DFT results

bare W(110) slab, tetrakis(dimethylamido)hafnium adsorbed on a full inhibitor layer of 1,3-dimethylimidazol-2-ylidene (bound by IMe → C5H7N2* + ½ H2; 3.4 per nm²), A = 1.48 nm² per cell by r2SCAN+rVV10 => shortest distance from the molecule's H to an inhibitor's C 2.51 Å, height of the precursor's Hf above the undisturbed layer's top heavy atom 3.0 Å, net Bader charge of the adsorbed molecule -0.03 e
H loss from CH<sub>3</sub>CH<sub>2</sub>CH<sub>2</sub>CH<sub>3</sub>* to give CH<sub>3</sub>CH<sub>2</sub>CH<sub>2</sub>CH<sub>2</sub>* and H* on Si-terminated C49-TiSi<sub>2</sub>(021) (a axis shortest, b axis longest) by optB88-vdW//rev-vdW-DF2 (remark: the same calculation in rev-vdW-DF2 missed its lab check) => activation barrier from the adsorbed reactant 1.64 eV, energy of the transition state relative to the gas-phase reactant 1.19 eV
clean Si(001)-(2×1) surface with rebonded SB step edges, reaction SiHCl3(g) → SiCl3* + H* (dissociative adsorption) at two neighbouring rebonded atoms at a step's foot (bare Si and bare Si), A = 4.73 nm² per surface cell by HSE06-D3(BJ)//r2SCAN+rVV10 (remark: not checked against measurements; a structure isn't fully relaxed; the steps were kept buckled, though a level form with spins is lower in some methods) => reaction energy (from the separated reactants to the product) -2.85 eV
wurtzite ZnO:Mg with 25% cation substitution and Mg columns running along the c axis, unstressed, Zn<sub>36</sub>Mg<sub>12</sub>O<sub>48</sub> simulation cell, polarization switching of 48 f.u. along the lowest unconstrained path identified by DFT (r2SCAN) (remark: not checked against measurements) => switching barrier 57.2 meV per formula unit
reaction Cu(acac)2* → Cu(CH3C(O)CHC(CH2)O)(acac)* + H* on Al-terminated θ-CuAl2(001) precovered with 3.8 CH3 per nm², 1.83 nm² cell, acac: acetylacetonate by harmonic transition-state theory on optB88-vdW//rev-vdW-DF2 (remark: the same calculation in rev-vdW-DF2 missed its lab check on clean surfaces' barriers; the surface itself rearranges; the search may have missed a lower arrangement of the layer; may be too fast, as any rise to the separated fragments isn't counted) => log10 of the reaction probability per collision from the gas (300 °C, if the layer doesn't block it) 0.0
molecule of N<sub>2</sub> occupying an interstice of a low-density amorphous InGaZnO<sub>4</sub> network (mass density 5.53 g/cm³), vs. gas-phase N<sub>2</sub>, Fermi level set to the CB edge by DD-PBE0 (remark: a learned potential made the glass; not checked against measurements; without dispersion) => standard deviation over sites beside voids of the formation energy (charge 0) 0.41 eV
the 180° domain wall on (10-10) in wurtzite Al0.926Sc0.037Y0.037N, the zigzag inversion boundary IDB*, one random arrangement of 216 sites by r2SCAN+rVV10 => lattice constant a (of a single domain) 3.146 Å, lattice constant c (of a single domain) 5.010 Å
Ta(NMe2)5 adsorbed on hydroxylated monoclinic HfO2(-111), with 2.3 terminal OH and 2.3 bridging OH per nm², adsorbed as the whole molecule, 0.76 per square nanometre by r2SCAN+rVV10 (remark: not checked against measurements; at best metastable, as a reacted form is lower in r2SCAN+rVV10) => adsorption energy (negative if bound) -1.55 eV
bare Ru(0001) slab, H2O adsorbed on a full inhibitor layer of butanethiol (bound by BuSH → C4H9S* + ½ H2; 5.7 per nm²), 1.57 nm² slab cell, gas phase at 10 Pa by transition-state theory on rev-vdW-DF2//r2SCAN+rVV10 (remark: r2SCAN+rVV10 missed its lab check on layers' densities and losses) => log10 of the equilibrium fractional coverage by the intact molecule, ignoring reactions (250 °C) -11.7
SiO<sub>2</sub> glass, one CO2 molecule, site of lowest insertion energy in one supercell, nearest atom of the unperturbed glass 3.04 Å from its center, tightest contact O–O 3.04 Å, thermal motion neglected by r2SCAN+rVV10 (remark: a learned potential made the glass) => harmonic wavenumber of the guest with the glass held still (highest mode) 2400 cm-1, harmonic wavenumber of the guest with the glass held still (2nd highest mode) 1350 cm-1, harmonic wavenumber of the guest with the glass held still (3rd highest mode) 640 cm-1, harmonic wavenumber of the guest with the glass held still (4th highest mode) 640 cm-1, harmonic wavenumber of the guest with the glass held still (5th highest mode) 120 cm-1, harmonic wavenumber of the guest with the glass held still (6th highest mode) 90 cm-1
hydroxylated α-Al<sub>2</sub>O<sub>3</sub>(0001) slab carrying 15.3 bridging OH groups per square nanometer of surface, surface O atom (bonded to H and 2 Al, and to Zr of the adsorbate; donating 2 H bonds to O; level with the adsorbate-free surface's top heavy atom; one of 2 alike) beside the adsorbed product of the step O-H* + ZrCl4 → O-ZrCl3* + HCl, adsorption density 0.73 nm⁻² by PBEsol ΔSCF on r2SCAN+rVV10 geometries (remark: its lab check passed, but had no case like this; the product may have lower forms) => core-level O 1s binding energy (from the vacuum level of the adsorbate-free surface, calibrated to one measured line) 535.90 eV, core-level O 1s binding-energy shift (relative to the substrate's own line) 1.56 eV
an isolated pair of neutral Br and La atoms, lowest electronic state found, spin-unrestricted by scalar-relativistic Hartree-Fock (remark: unlike r2SCAN's) => net number of unpaired spins (0.45 Å apart) 0.00, net number of unpaired spins (1 Å apart) 2, net number of unpaired spins (1.1 Å apart) 2, net number of unpaired spins (1.4 Å apart) 4, net number of unpaired spins (1.8 Å apart) 0.00, net number of unpaired spins (2 Å apart) 0.00